Simulation summary

[rev-vdW-DF2//r²SCAN+rVV10] Si2Cl6-adsorbed α-cristobalite SiO2 (101) surface, 4.9 single silanol groups/nm², coverage 0.61 per nm², intact (remark: the same calculation in r2SCAN+rVV10 missed its lab check): ΔE_ads (negative means binding) = -0.48 eV
[HSE06-D3//r²SCAN+rVV10] RuCpEt(CO)2 adsorbed on Si(100)-(2×1), with one Cl on each dimer atom, coverage 0.85 per nm², intact (remark: not checked against measurements): ΔE_ads (negative means binding) = -0.52 eV